crystal  space group  functional  mean distance from the Ir site to its 10 nearest neighbours [Å]
IrNi3Si4  Pm  PBE  2.567
Pt2IrNiSi4  Pm  PBE  2.651
TiPt2IrSi4  Pm  PBE  2.659
IrNi3GeSi3  Pm  r²SCAN  2.580
ordered IrGe0.25Si0.75  Pm  PBE  2.688
IrNiGeSi  Pm  PBEsol  2.593
Pt3IrGe2Si2  Pm  PBEsol  2.665
CoIrNi2Si4  Pm  PBEsol  2.543
Ir2PdNiGe4  Pm  PBEsol  2.671
Pt3IrGeSi3  Pm  PBE  2.689